{"compound": "Ag₂InSnSb₂", "space_group": "Cm, no. 8", "method": "r2SCAN meta-GGA", "remark": "doubtful", "energy of mixing from AgInSb and AgSnSb in the Ima2 structure [meV/atom]": -3.119}